Calculated properties

## MgZn2F6 (P-31m), p-type transport
r²SCAN + spin-orbit coupling results
Seebeck coefficient at room temperature and a carrier concentration of 1e+18 cm⁻³: 712 μV K⁻¹
Seebeck coefficient at room temperature and a carrier concentration of 1e+19 cm⁻³: 515 μV K⁻¹
Seebeck coefficient at room temperature and a carrier concentration of 1e+20 cm⁻³: 322 μV K⁻¹
Seebeck coefficient at room temperature and a carrier concentration of 1e+21 cm⁻³: 163 μV K⁻¹

## Na2HgO2 (I4/mmm), mobile electrons
HSE06 + spin-orbit coupling results
Seebeck coefficient at room temperature and a carrier concentration of 1e+18 cm⁻³: -607 μV K⁻¹
Seebeck coefficient at room temperature and a carrier concentration of 1e+19 cm⁻³: -408 μV K⁻¹
Seebeck coefficient at room temperature and a carrier concentration of 1e+20 cm⁻³: -212 μV K⁻¹
Seebeck coefficient at room temperature and a carrier concentration of 1e+21 cm⁻³: -45 μV K⁻¹

## Sr4CaF10 (I4/m), p-type transport
r²SCAN + spin-orbit coupling results
Seebeck coefficient at room temperature and a carrier concentration of 1e+18 cm⁻³: 762 μV K⁻¹
Seebeck coefficient at room temperature and a carrier concentration of 1e+19 cm⁻³: 564 μV K⁻¹
Seebeck coefficient at room temperature and a carrier concentration of 1e+20 cm⁻³: 367 μV K⁻¹
Seebeck coefficient at room temperature and a carrier concentration of 1e+21 cm⁻³: 183 μV K⁻¹

## Ag2InGaTe4 (I-4), mobile electrons
r²SCAN + spin-orbit coupling results
remark: The undoped crystal's own electrons and holes change the coefficient by 10 μV/K or more up to 10¹⁸ per cm³ at 900 K, and the second set's often at heavier doping and lower temperature too. Those values hang on the gap, and on giving electrons and holes the same relaxation time. r2SCAN usually makes a gap too narrow. HSE06 gives these bands a gap of 0.93 eV
Seebeck coefficient at room temperature and a carrier concentration of 1e+18 cm⁻³: -168 μV K⁻¹
Seebeck coefficient at room temperature and a carrier concentration of 1e+19 cm⁻³: -55 μV K⁻¹

## Mg2Rh5AlB2 (P4/mbm), holes
r²SCAN + spin-orbit coupling results
remark: The undoped crystal's own electrons and holes change the coefficient by 10 μV/K or more up to 10²¹ per cm³ at 300 K, up to 10²¹ at 600 K and up to 10²¹ at 900 K, and the second set's often at heavier doping and lower temperature too. Those values hang on the overlap, and on giving electrons and holes the same relaxation time. r2SCAN can close a real gap
Seebeck coefficient at room temperature and a carrier concentration of 1e+18 cm⁻³: 9 μV K⁻¹
Seebeck coefficient at room temperature and a carrier concentration of 1e+19 cm⁻³: 9 μV K⁻¹
Seebeck coefficient at room temperature and a carrier concentration of 1e+20 cm⁻³: 9 μV K⁻¹
Seebeck coefficient at room temperature and a carrier concentration of 1e+21 cm⁻³: 8 μV K⁻¹

## Cs2PdSb2 (Cmcm), mobile electrons
r²SCAN + spin-orbit coupling results
remark: The undoped crystal's own electrons and holes change the coefficient by 10 μV/K or more up to 10¹⁹ per cm³ at 900 K, and the second set's often at heavier doping and lower temperature too. Those values hang on the gap, and on giving electrons and holes the same relaxation time. HSE06 gives these bands a gap of 1.23 eV
Seebeck coefficient at room temperature and a carrier concentration of 1e+18 cm⁻³: -574 μV K⁻¹
Seebeck coefficient at room temperature and a carrier concentration of 1e+19 cm⁻³: -378 μV K⁻¹
Seebeck coefficient at room temperature and a carrier concentration of 1e+20 cm⁻³: -193 μV K⁻¹
Seebeck coefficient at room temperature and a carrier concentration of 1e+21 cm⁻³: -57 μV K⁻¹

## Y2CF2 (P-3m1), holes
r²SCAN + spin-orbit coupling results
remark: The undoped crystal's own electrons and holes change the coefficient by 10 μV/K or more up to 10¹⁸ per cm³ at 900 K, and the second set's often at heavier doping and lower temperature too. Those values hang on the gap, and on giving electrons and holes the same relaxation time. r2SCAN usually makes a gap too narrow. HSE06 gives these bands a gap of 1.94 eV
Seebeck coefficient at room temperature and a carrier concentration of 1e+18 cm⁻³: 737 μV K⁻¹
Seebeck coefficient at room temperature and a carrier concentration of 1e+19 cm⁻³: 539 μV K⁻¹
Seebeck coefficient at room temperature and a carrier concentration of 1e+20 cm⁻³: 342 μV K⁻¹
Seebeck coefficient at room temperature and a carrier concentration of 1e+21 cm⁻³: 154 μV K⁻¹

## ZnTa2O6 (C2/m), p-type transport
HSE06 + spin-orbit coupling results
Seebeck coefficient at room temperature and a carrier concentration of 1e+18 cm⁻³: 685 μV K⁻¹
Seebeck coefficient at room temperature and a carrier concentration of 1e+19 cm⁻³: 487 μV K⁻¹
Seebeck coefficient at room temperature and a carrier concentration of 1e+20 cm⁻³: 292 μV K⁻¹
Seebeck coefficient at room temperature and a carrier concentration of 1e+21 cm⁻³: 115 μV K⁻¹

## SrZnAsF (P4/nmm), mobile electrons
HSE06 + spin-orbit coupling results
Seebeck coefficient at room temperature and a carrier concentration of 1e+18 cm⁻³: -370 μV K⁻¹
Seebeck coefficient at room temperature and a carrier concentration of 1e+19 cm⁻³: -185 μV K⁻¹
Seebeck coefficient at room temperature and a carrier concentration of 1e+20 cm⁻³: -55 μV K⁻¹

## SrCa2Te3 (Immm), electrons
r²SCAN + spin-orbit coupling results
Seebeck coefficient at room temperature and a carrier concentration of 1e+18 cm⁻³: -485 μV K⁻¹
Seebeck coefficient at room temperature and a carrier concentration of 1e+19 cm⁻³: -290 μV K⁻¹
Seebeck coefficient at room temperature and a carrier concentration of 1e+20 cm⁻³: -117 μV K⁻¹
Seebeck coefficient at room temperature and a carrier concentration of 1e+21 cm⁻³: -30 μV K⁻¹

## Ba3In2O5Se (P4/mmm), electrons
HSE06 + spin-orbit coupling results
Seebeck coefficient at room temperature and a carrier concentration of 1e+18 cm⁻³: -307 μV K⁻¹
Seebeck coefficient at room temperature and a carrier concentration of 1e+19 cm⁻³: -131 μV K⁻¹
Seebeck coefficient at room temperature and a carrier concentration of 1e+20 cm⁻³: -35 μV K⁻¹

## ZnSiO3 (Ibam), p-type transport
r²SCAN + spin-orbit coupling results
remark: The holes are so heavy that they may hop rather than move in bands, which the calculation assumes
Seebeck coefficient at room temperature and a carrier concentration of 1e+18 cm⁻³: 785 μV K⁻¹
Seebeck coefficient at room temperature and a carrier concentration of 1e+19 cm⁻³: 587 μV K⁻¹
Seebeck coefficient at room temperature and a carrier concentration of 1e+20 cm⁻³: 389 μV K⁻¹
Seebeck coefficient at room temperature and a carrier concentration of 1e+21 cm⁻³: 196 μV K⁻¹